Calculated properties

Q: What does harmonic transition-state theory on r2SCAN+rVV10//rev-vdW-DF2 give for the reaction Ir(Me-amd)(CO)2* + H* → Ir(CO)2* + HMe-amd* on Al/Ir-terminated IrAl(110) (HMe-amd: N,N'-dimethylacetamidine, Me-amd: N,N'-dimethylacetamidinate) (remark: the same calculation in rev-vdW-DF2 missed its lab check on barriers; the saddle is only one stage's, and another may be higher; DFT didn't follow the whole path)?
A: The log10 of the forward rate constant in site⁻¹ s⁻¹ at 200 °C and unit coverages is 1.6, the log10 of the forward rate constant in site⁻¹ s⁻¹ at 300 °C and unit coverages is 3.5, the log10 of the forward rate constant in site⁻¹ s⁻¹ at 400 °C and unit coverages is 4.9 and the log10 of the site-normalized backward rate constant in s⁻¹ at unit coverages, 300 °C is 6.7.

Task: estimate the harmonic transition-state theory on rev-vdW-DF2 result for the reaction H2O2* → 2 OH* on Rh(111) precovered with 6.0 CH3C per nm² (1.01 nm² cell) (remark: this method missed its lab check on clean surfaces' barriers).
Answer: log10(k_1/s⁻¹), forward step, T = 200 °C 12.0, log10(k_1/s⁻¹), forward step, T = 300 °C 12.2, log10(k_1/s⁻¹), forward step, T = 400 °C 12.3 and log10 of the site-normalized backward rate constant in s⁻¹ at unit coverages, 300 °C -8.0

Q: What does harmonic transition-state theory on optB88-vdW//rev-vdW-DF2 give for the reaction Mo(C2H5)F2* → Mo(C2H5)F* + F* on Mo(110) (remark: the same calculation in rev-vdW-DF2 missed its lab check on barriers; the saddle has no imaginary mode on a rigid slab)?
A: The log10(k_1/s⁻¹), forward step, T = 200 °C is 8.5, the log10(k_1/s⁻¹), forward step, T = 300 °C is 9.3, the log10(k_1/s⁻¹), forward step, T = 400 °C is 9.9 and the log10 of the site-normalized backward rate constant in s⁻¹ at unit coverages, 300 °C is 5.4.

Task: estimate the harmonic transition-state theory on rev-vdW-DF2 result for the reaction IrO(EtCp)* → IrO* + (EtCp)* on Ir(211) (remark: this method missed its lab check on barriers; no saddle, as the path falls straight to the products).
Answer: log10(k_1/s⁻¹), forward step, T = 200 °C 12.2, log10(k_1/s⁻¹), forward step, T = 300 °C 12.3, log10(k_1/s⁻¹), forward step, T = 400 °C 12.3 and log10 of the site-normalized backward rate constant in s⁻¹ at unit coverages, 300 °C 3.1

Task: estimate the harmonic transition-state theory on r2SCAN+rVV10//rev-vdW-DF2 result for Al(N(CH₃)₂)3I* → Al(N(CH₃)₂)2I* + N(CH₃)₂* on the Al-terminated Al₃Ta(110) surface (remark: the same calculation in rev-vdW-DF2 missed its lab check on barriers; the barrier may be too low, as DFT didn't follow the whole path).
Answer: log10(k_1/s⁻¹), forward step, T = 200 °C 10.2, log10(k_1/s⁻¹), forward step, T = 300 °C 10.7, log10(k_1/s⁻¹), forward step, T = 400 °C 11.0 and log10 of the site-normalized backward rate constant in s⁻¹ at unit coverages, 300 °C -0.4

Task: estimate the harmonic transition-state theory on r2SCAN+rVV10//rev-vdW-DF2 result for the reaction Ru(CH3C(CH)C(CH2)CH3)* → Ru* + CH3C(CH)C(CH2)CH3* on Ru(0001) (remark: the same calculation in rev-vdW-DF2 missed its lab check on barriers).
Answer: log10(k_1/s⁻¹), forward step, T = 200 °C 10.5, log10(k_1/s⁻¹), forward step, T = 300 °C 10.9, log10(k_1/s⁻¹), forward step, T = 400 °C 11.1 and log10 of the site-normalized backward rate constant in s⁻¹ at unit coverages, 300 °C 7.5

Q: What does harmonic transition-state theory on optB88-vdW//rev-vdW-DF2 give for the surface reaction CH₃N(CH₂)CH₃_ads → N(CH₃)₂_ads + CH₂_ads at the Al-terminated (001) surface of θ-CuAl₂ (remark: the same calculation in rev-vdW-DF2 missed its lab check on barriers)?
A: The log10(k_1/s⁻¹), forward step, T = 200 °C is 3.8, the log10(k_1/s⁻¹), forward step, T = 300 °C is 5.6, the log10(k_1/s⁻¹), forward step, T = 400 °C is 6.8 and the log10 of the site-normalized backward rate constant in s⁻¹ at unit coverages, 300 °C is -4.0.

Task: estimate the harmonic transition-state theory on RPBE//rev-vdW-DF2 result for the transfer of one hydrogen atom from adsorbed CHCHCHCHCC to the Mo/N-terminated β-Mo₂N(001) surface to leave adsorbed CCHCHCHCC.
Answer: log10(k_1/s⁻¹), forward step, T = 200 °C 9.5, log10(k_1/s⁻¹), forward step, T = 300 °C 10.3, log10(k_1/s⁻¹), forward step, T = 400 °C 10.8 and log10 of the site-normalized backward rate constant in s⁻¹ at unit coverages, 300 °C 5.7

Task: estimate the harmonic transition-state theory on optB88-vdW//rev-vdW-DF2 result for H loss from CH₂CH* to give CH₂C* and H* on the Si-terminated (101̄1) facet of hexagonal-phase MoSi₂ (remark: the same calculation in rev-vdW-DF2 missed its lab check on barriers).
Answer: log10(k_1/s⁻¹), forward step, T = 200 °C 2.1, log10(k_1/s⁻¹), forward step, T = 300 °C 4.0, log10(k_1/s⁻¹), forward step, T = 400 °C 5.4 and log10 of the site-normalized backward rate constant in s⁻¹ at unit coverages, 300 °C 3.0

Task: estimate the harmonic transition-state theory on r2SCAN+rVV10//rev-vdW-DF2 result for the reaction MoO(OH)Cl2* → MoOCl2* + OH* on Si-terminated Mo3Si(110) (remark: the same calculation in rev-vdW-DF2 missed its lab check on barriers).
Answer: log10(k_1/s⁻¹), forward step, T = 200 °C 8.3, log10(k_1/s⁻¹), forward step, T = 300 °C 9.2, log10(k_1/s⁻¹), forward step, T = 400 °C 9.8 and log10 of the site-normalized backward rate constant in s⁻¹ at unit coverages, 300 °C 8.7

Q: What does harmonic transition-state theory on optB88-vdW//rev-vdW-DF2 give for the reaction Ti(N(CH3)2)4* → Ti(CH3NCH2)(N(CH3)2)3* + H* on Si-terminated C54-TiSi2(111) (remark: the same calculation in rev-vdW-DF2 missed its lab check on barriers; the barrier may be too low, as DFT didn't follow the whole path)?
A: The log10(k_1/s⁻¹), forward step, T = 200 °C is 0.3, the log10(k_1/s⁻¹), forward step, T = 300 °C is 2.4, the log10(k_1/s⁻¹), forward step, T = 400 °C is 3.8, the log10 of the site-normalized backward rate constant in s⁻¹ at unit coverages, 300 °C is 4.2 and the log10 of the reactive sticking probability at 300 °C is -3.9.

Q: What does harmonic transition-state theory on optB88-vdW//rev-vdW-DF2 give for the reaction TaH2(Cp)* → TaH(Cp)* + H* on Si-terminated TaSi2(10-12) (remark: the same calculation in rev-vdW-DF2 missed its lab check on barriers; the surface itself rearranges)?
A: The log10(k_1/s⁻¹), forward step, T = 200 °C is 10.5, the log10(k_1/s⁻¹), forward step, T = 300 °C is 11.0 and the log10(k_1/s⁻¹), forward step, T = 400 °C is 11.3.

Q: What does harmonic transition-state theory on rev-vdW-DF2 give for F transfer from Al(CH₃CH(CH₂)CH₃)3F* to the Al-terminated γ-TiAl(110) surface to give Al(CH₃CH(CH₂)CH₃)3* and F* (remark: this method missed its lab check on barriers; only an estimate, as no saddle converged)?
A: The log10(k_1/s⁻¹), forward step, T = 200 °C is 1.5, the log10(k_1/s⁻¹), forward step, T = 300 °C is 3.5, the log10(k_1/s⁻¹), forward step, T = 400 °C is 4.9 and the log10 of the site-normalized backward rate constant in s⁻¹ at unit coverages, 300 °C is 9.8.

Task: estimate the harmonic transition-state theory on rev-vdW-DF2 result for the loss of one I atom from adsorbed RhI₃ to the Al/Rh-terminated RhAl(110) surface, leaving RhI₂* and I* (remark: this method missed its lab check on barriers).
Answer: log10(k_1/s⁻¹), forward step, T = 200 °C 11.4, log10(k_1/s⁻¹), forward step, T = 300 °C 11.6, log10(k_1/s⁻¹), forward step, T = 400 °C 11.7, log10 of the site-normalized backward rate constant in s⁻¹ at unit coverages, 300 °C 9.5 and log10 of the reactive sticking probability at 300 °C 0.0

Task: estimate the harmonic transition-state theory on RPBE//rev-vdW-DF2 result for the reaction Ti(HN(CH3)2)(N(CH3)2)(NH)* → Ti(N(CH3)2)(NH)* + HN(CH3)2* on N/Ti-terminated TiN(100).
Answer: log10(k_1/s⁻¹), forward step, T = 200 °C 4.6, log10(k_1/s⁻¹), forward step, T = 300 °C 5.9, log10(k_1/s⁻¹), forward step, T = 400 °C 6.8 and log10 of the site-normalized backward rate constant in s⁻¹ at unit coverages, 300 °C 7.9

Q: What does harmonic transition-state theory on RPBE//rev-vdW-DF2 give for Al(C₂H₅)₂* + ScBr₃* → Al(C₂H₅)₂Br* + ScBr₂* on Al₃Sc(111) (Al/Sc termination)?
A: The log10 of the forward rate constant in site⁻¹ s⁻¹ at 200 °C and unit coverages is -1.4, the log10 of the forward rate constant in site⁻¹ s⁻¹ at 300 °C and unit coverages is 1.0, the log10 of the forward rate constant in site⁻¹ s⁻¹ at 400 °C and unit coverages is 2.7 and the log10 of the site-normalized backward rate constant in s⁻¹ at unit coverages, 300 °C is 8.0.

Task: estimate the harmonic transition-state theory on r2SCAN+rVV10//rev-vdW-DF2 result for the reaction CH₂NC* → CH₂* + CN* on Ru/Si-terminated CsCl-type RuSi(110) (remark: the same calculation in rev-vdW-DF2 missed its lab check on barriers).
Answer: log10(k_1/s⁻¹), forward step, T = 200 °C 3.5, log10(k_1/s⁻¹), forward step, T = 300 °C 5.2, log10(k_1/s⁻¹), forward step, T = 400 °C 6.5 and log10 of the site-normalized backward rate constant in s⁻¹ at unit coverages, 300 °C 5.6

Q: What does harmonic transition-state theory on optB88-vdW//rev-vdW-DF2 give for the formation of CH* and C* from CHC* on the Ni-terminated (100) facet of δ-phase Ni₂Si (axis convention b < a < c) (remark: the same calculation in rev-vdW-DF2 missed its lab check on barriers)?
A: The log10(k_1/s⁻¹), forward step, T = 200 °C is -8.6, the log10(k_1/s⁻¹), forward step, T = 300 °C is -4.9, the log10(k_1/s⁻¹), forward step, T = 400 °C is -2.3 and the log10 of the site-normalized backward rate constant in s⁻¹ at unit coverages, 300 °C is 3.8.

Task: estimate the harmonic transition-state theory on optB88-vdW//rev-vdW-DF2 result for CH₃CH₂CH₂(ads) → CH₃CHCH₂(ads) + H(ads) on the W(110) surface (remark: the same calculation in rev-vdW-DF2 missed its lab check on barriers).
Answer: log10(k_1/s⁻¹), forward step, T = 200 °C 11.1, log10(k_1/s⁻¹), forward step, T = 300 °C 11.4, log10(k_1/s⁻¹), forward step, T = 400 °C 11.7 and log10 of the site-normalized backward rate constant in s⁻¹ at unit coverages, 300 °C 5.6

Q: What does harmonic transition-state theory on optB88-vdW//rev-vdW-DF2 give for Ni(CH₃N(CH₂)CH₂CH₂N(CH₃)CH₃)* → Ni* + CH₃N(CH₂)CH₂CH₂N(CH₃)CH₃* on Ni/Si-terminated NiSi(111) (remark: the same calculation in rev-vdW-DF2 missed its lab check on barriers; the surface itself rearranges)?
A: The log10(k_1/s⁻¹), forward step, T = 200 °C is 3.7, the log10(k_1/s⁻¹), forward step, T = 300 °C is 5.3 and the log10(k_1/s⁻¹), forward step, T = 400 °C is 6.3.

Task: estimate the harmonic transition-state theory on RPBE//rev-vdW-DF2 result for CFCO(ads) → CCO(ads) + F(ads) on the Cu(111) surface.
Answer: log10(k_1/s⁻¹), forward step, T = 200 °C 10.7, log10(k_1/s⁻¹), forward step, T = 300 °C 11.2, log10(k_1/s⁻¹), forward step, T = 400 °C 11.6 and log10 of the site-normalized backward rate constant in s⁻¹ at unit coverages, 300 °C -2.0

Q: What does harmonic transition-state theory on optB88-vdW//rev-vdW-DF2 give for loss of one H atom from adsorbed CH₃NH to the surface, forming CH₂NH* and H*, on Al-terminated Al₃Ti(110) (remark: the same calculation in rev-vdW-DF2 missed its lab check on barriers)?
A: The log10(k_1/s⁻¹), forward step, T = 200 °C is -1.8, the log10(k_1/s⁻¹), forward step, T = 300 °C is 0.7, the log10(k_1/s⁻¹), forward step, T = 400 °C is 2.4 and the log10 of the site-normalized backward rate constant in s⁻¹ at unit coverages, 300 °C is 7.2.